Computed values

[r²SCAN+rVV10] Cd-doped wurtzite ZnO with Cd on 25% of cation sites, (0001) thin film under -3% biaxial strain, one quasirandom Zn36Cd12O48 supercell: average Bader charge per Zn atom = 1.28 e, average Bader charge per Cd atom = 1.21 e, average Bader charge per O atom = -1.27 e
[r²SCAN+rVV10] wurtzite ZnS with Ca on 8.33% of the cation sites, stress-free, one quasi-random Zn44Ca4S48 cell: average Bader charge per Zn atom = 0.97 e, average Bader charge per Ca atom = 1.50 e, average Bader charge per S atom = -1.01 e
[r²SCAN+rVV10] wurtzite-type ZnO with lithium substituted on 8.33% and yttrium on 8.33% of the cation sites, cell and ions relaxed to zero stress, single Zn40Li4Y4O48 SQS cell: average Bader charge per Zn atom = 1.28 e, average Bader charge per Li atom = 0.89 e, average Bader charge per Y atom = 2.15 e, average Bader charge per O atom = -1.32 e
[r²SCAN+rVV10] B1-phase Zn0.67Mg0.33O with Zr occupying 2.08% of the cation sites and 2.08% of the cation sites vacant for charge compensation, cell and ions relaxed to zero stress, single Zn30Mg16ZrO48 SQS cell: average Bader charge per Zn atom = 1.32 e, average Bader charge per Mg atom = 1.75 e, average Bader charge per Zr atom = 2.61 e, average Bader charge per O atom = -1.47 e
[r²SCAN+rVV10] zinc-doped Hf0.5Zr0.5O2, antipolar orthorhombic phase (Pbca), 3.12% of cation sites doped, 1.56% of oxygen sites vacant as compensation, lattice-matched to the polar phase's (111) plane under -2% biaxial strain, own minimum-energy orientation, cation disorder from a single Zr16Hf15ZnO63 SQS: average Bader charge per Zn atom = 1.37 e, average Bader charge per Hf atom = 2.72 e, average Bader charge per Zr atom = 2.69 e, average Bader charge per O atom = -1.35 e
[r²SCAN+rVV10] rock salt Zn0.67Mg0.33O with Ca on 8.33% of the cation sites, stress-free, one quasi-random Zn28Mg16Ca4O48 cell: average Bader charge per Zn atom = 1.31 e, average Bader charge per Mg atom = 1.75 e, average Bader charge per Ca atom = 1.50 e, average Bader charge per O atom = -1.47 e
[r²SCAN+rVV10] layered hexagonal (held flat) ZnS with Ca on 33.3% of the cation sites, stress-free, one quasi-random Zn32Ca16S48 cell: average Bader charge per Zn atom = 0.99 e, average Bader charge per Ca atom = 1.50 e, average Bader charge per S atom = -1.16 e
[r²SCAN+rVV10] layered hexagonal (held flat) ZnO with Na on 8.33% of the cation sites and Y on 8.33% of the cation sites, stress-free, one quasi-random Zn40Na4Y4O48 cell: average Bader charge per Zn atom = 1.30 e, average Bader charge per Na atom = 0.85 e, average Bader charge per Y atom = 2.15 e, average Bader charge per O atom = -1.33 e